crystal & case & theory & remark & result \\
\hline
HCOO on Ru(10$\bar{1}$5) with 1.2 chd nm⁻² preadsorbed & 1.69 nm² cell, chd: 1,3-cyclohexadiene & r2SCAN+rVV10//rev-vdW-DF2 & the same calculation in rev-vdW-DF2 missed its lab check on clean surfaces & formation energy relative to H$_{2}$O(g), CH$_{4}$(g) and H$_{2}$(g) 0.30 eV \\
Si monovacancy near the interface between Al$_{2}$O$_{3}$ and Si(001) & 0.2 Å into the Si from interface 1, the upper (001) face of Si against Al2O3, at a site bonded to 2 O + 2 Si, Fermi level at the VBM of Si, against Si & HISS & one site in one model; includes a wider rearrangement of the stack; its rebonding leaves an atom further out short of a bond; not checked against measurements & defect formation energy E$_{f}$ for q = 0 1.18 eV \\
Ti on the Si site near the interface of Si$_{4}$O$_{5}$N$_{2}$ on Si(001) & 1.5 Å into the amorphous Si4O5N2 from interface 2, at a site bonded to 1 N + 3 O, Fermi level at the VBM of Si, against hcp Ti and Si & HISS & one site in one model; a hybrid's energy for a metal is a doubtful reference; not checked against measurements & defect formation energy E$_{f}$ for q = 0 -0.13 eV; defect formation energy E$_{f}$ for q = -1 1.72 eV \\
adsorbed nitrogen atom on a molybdenum (110) surface already carrying 2.3 cyclopentadienyl ligands per square nanometer & lateral cell area: 1.75 nm² & r2SCAN+rVV10//rev-vdW-DF2 & the same calculation in rev-vdW-DF2 missed its lab check on clean surfaces & formation energy relative to NH$_{3}$(g) and H$_{2}$(g) -1.12 eV \\
F_i in amorphous In$_{2}$O$_{3}$ & at a site where it rests at charge -1 as a fluoride ion, with F bonded to In at 2.20 Å, In at 2.27 Å, In at 2.45 Å, In at 2.48 Å, Fermi level at the conduction band minimum, against ½F2 & HSE06 (relaxed in HSE06) & a learned potential made the glass; not checked against measurements; one site in one model & E^f (q = -1) -2.41 eV \\
interstitial fluorine in amorphous indium gallium oxide (In:Ga = 1:2) & site where it relaxes to a fluoride ion in the -1 charge state, d(F–Ga) = 1.98 Å, d(F–In) = 2.17, 2.29 Å, E$_{F}$ = E$_{C}$, μ_F = ½E(F$_{2}$) & r2SCAN & a learned potential made the glass; not checked against measurements; one site in one model; includes a lasting rearrangement of the glass & E^f (q = -1) -3.11 eV \\
Ni(CH3N(CH2)CH2CH2N(CH3)CH3)Cl2 adsorbed on Al-terminated Ni2Al3(10-11) & - & rev-vdW-DF2 & this method missed its lab check & formation energy w.r.t. Ni(s) + CH$_{4}$(g) + NH$_{3}$(g) + HCl(g) + H$_{2}$(g) 0.36 eV \\
CCHCHCO adsorbed on Pt(111) & - & rev-vdW-DF2 & this method missed its lab check & formation energy relative to CH$_{4}$(g), H$_{2}$O(g) and H$_{2}$(g) 4.71 eV \\
H interstitial defect in the vicinity of the orthorhombic HfO$_{2}$(100)/a-SiO$_{2}$ interface & 1.8 Å into the amorphous SiO2 from interface 1, bonded to 1 O at charge +1, bonded to 1 Si at charge -1, Fermi level at the VBM of orthorhombic HfO2, against H2 molecules & HISS & one site in one model; not checked against measurements & defect formation energy E$_{f}$ for q = +1 -4.03 eV; defect formation energy E$_{f}$ for q = -1 4.71 eV \\
interstitial H near the interface of SiO2 on relaxed Si0.5Ge0.5(001) & 8.6 Å into the Si0.5Ge0.5 from interface 1, bonded to 2 Si at charge +1, bonded to 1 Si at charge -1, Fermi level at the VBM of Si0.5Ge0.5, against H2 molecules & HSE06 & one site in one model; not checked against measurements & defect formation energy E$_{f}$ for q = +1 1.11 eV; defect formation energy E$_{f}$ for q = 0 1.76 eV; defect formation energy E$_{f}$ for q = -1 1.86 eV \\
V_C near the interface of SiO$_{2}$ on the 4H polytype of SiC, (1$\bar{1}$00) face & 0.2 Å into the 4H-SiC from interface 2, at a site bonded to 1 O + 3 Si, Fermi level at the VBM of 4H-SiC, against graphite & r2SCAN & one site in one model; the defect moves or rebonds away from this site; includes a wider rearrangement of the stack; not checked against measurements & defect formation energy E$_{f}$ for q = +1 -2.28 eV; defect formation energy E$_{f}$ for q = 0 -2.44 eV; defect formation energy E$_{f}$ for q = -1 1.09 eV; defect formation energy E$_{f}$ for q = -2 4.28 eV \\
atomic H adsorbate on the Al termination of Al$_{3}$Ta(110) after preadsorption of C to an areal density of 10.0 atoms/nm² & lateral cell area: 1.4 nm² & optB88-vdW//rev-vdW-DF2 & the same calculation in rev-vdW-DF2 missed its lab check on clean surfaces; the surface itself rearranges; the layer rearranges into a lower form than its reference; may include a further rebuilding of the surface & formation energy referenced to gas-phase H$_{2}$ -0.41 eV; change in adsorbate binding energy from the clean surface (positive = weakened, negative = strengthened) -0.46 eV \\
H interstitial at the SiO$_{2}$/Si$_{0.75}$Ge$_{0.25}$(110) interface (Si$_{0.75}$Ge$_{0.25}$ strained to Si) & 0.2 Å into the Si0.75Ge0.25 from interface 1, bonded to 1 Si at charge +1, bonded to 1 Si at charge -1, Fermi level at the VBM of Si0.75Ge0.25, against H2 molecules & HISS & one site in one model; not checked against measurements & defect formation energy E$_{f}$ for q = +1 0.29 eV \\
interstitial O atom in the vicinity of the a-ZrO$_{2}$/a-Al$_{2}$O$_{3}$ interface & z = 5.1 Å into a-Al$_{2}$O$_{3}$ (z = 0 at interface 2), nearest bonded atoms 2 O at q = +2 and 3 Al at q = -2, ε$_{F}$ = ε$_{VBM}$ of a-ZrO$_{2}$, μ set by molecular O$_{2}$ & HISS & one site in one model; the defect moves or rebonds away from this site; not checked against measurements & defect formation energy E$_{f}$ for q = 0 1.06 eV; defect formation energy E$_{f}$ for q = -1 3.84 eV \\
SiHI$_{2}$ on Si-terminated tetragonal MoSi$_{2}$(112) in the presence of preadsorbed chlorine (8.1 × 10¹⁴ atoms/cm²) & lateral cell area: 1.24 nm² & rev-vdW-DF2 & this method missed its lab check on clean surfaces; the surface itself rearranges; the layer rearranges into a higher form than its reference, and a lower one may exist; the layer has a lower arrangement that the search missed; may include a further rebuilding of the surface & formation energy relative to HI(g), SiH$_{4}$(g) and H$_{2}$(g) -1.02 eV \\
interstitial oxygen in amorphous gallium zinc oxide (Ga:Zn = 1:1) & mean over 3 sites with 1 Ga + 2 Zn around the defect's anion, Fermi level at the conduction band minimum, against ½O2 & HSE06 & a learned potential made the glass; not checked against measurements, and a related check on crystals missed & E^f (q = -2) -1.77 eV \\
interstitial chlorine in low-density amorphous InGaZnO$_{4}$ (5.24 g/cm³) & at a site where it rests at charge -1 as a chloride ion, with Cl bonded to In at 2.60 Å, Fermi level at the conduction band minimum, against ½Cl2 & DD-PBE0 & a learned potential made the glass; not checked against measurements; one site in one model & E^f (q = -1) -1.76 eV \\
CHC adsorbed on Ir(100) & - & rev-vdW-DF2 & this method missed its lab check & formation energy relative to CH$_{4}$(g) and H$_{2}$(g) 1.64 eV \\
interstitial O near SiO$_{2}$-covered polar faces of GaN & 5.1 Å into the GaN from interface 2, the N face, (000-1), of GaN against SiO2, bonded to 4 Ga at charge +2, bonded to 3 Ga at charge -2, Fermi level at the VBM of GaN, against O2 molecules & HSE06 & one site in one model; includes a wider rearrangement of the stack; the defect moves or rebonds away from this site; not checked against measurements & defect formation energy E$_{f}$ for q = +2 -1.43 eV; defect formation energy E$_{f}$ for q = +1 0.14 eV \\
Sc(cyclo[CCHCHCHCH])CpCl adsorbed on Sc/Si-terminated ScSi(010) (axes c < a < b) & - & r2SCAN+rVV10//rev-vdW-DF2 & the same calculation in rev-vdW-DF2 missed its lab check & formation energy ΔE$_{f}$ with respect to solid scandium and gaseous CH$_{4}$, HCl and H$_{2}$ 6.09 eV \\
interstitial O in a non-crystalline In-Ga-Zn mixed oxide (In:Ga:Zn = 1:4:1 by moles of metal) & site adopting a peroxide structure at charge 0, where one O sits 1.94 Å from Ga and 2.22 Å from In, and the other 1.93 and 2.27 Å from two Ga, electron chemical potential at the CBM, energies relative to ½O$_{2}$ & HISS & a learned potential made the glass; not checked against measurements, and a related check on crystals missed; a single hole may be bound too weakly; one site in one model; a lower form of another sort isn't counted & E^f (q = -1) -0.75 eV \\
O_i near the interfaces of the HfO$_{2}$/SiO$_{2}$/Si(110) stack & 1.1 Å into the amorphous SiO2 from interface 1, the upper (110) face of Si against SiO2, bonded to 2 Si at charge 0, bonded to 2 Si at charge -2, Fermi level at the VBM of Si, against O2 molecules & HSE06 & one site in one model; the defect moves or rebonds away from this site; not checked against measurements & defect formation energy E$_{f}$ for q = 0 -4.05 eV \\
SiCl$_{2}$OH on Si-terminated Mo$_{5}$Si$_{3}$(110) & - & rev-vdW-DF2 & this method missed its lab check & ΔE$_{f}$ [H$_{2}$O(g)/SiH$_{4}$(g)/HCl(g)/H$_{2}$(g) reference] -3.81 eV \\
atomic C adsorbed on Ru/Si-terminated CsCl-type RuSi(110) precovered with 14.4 Si per nm² & lateral cell area: 0.97 nm² & r2SCAN+rVV10//rev-vdW-DF2 & the same calculation in rev-vdW-DF2 missed its lab check on clean surfaces; the surface itself rearranges & formation energy relative to CH$_{4}$(g) and H$_{2}$(g) 1.80 eV; change in adsorbate binding energy from the clean surface (positive = weakened, negative = strengthened) -0.50 eV \\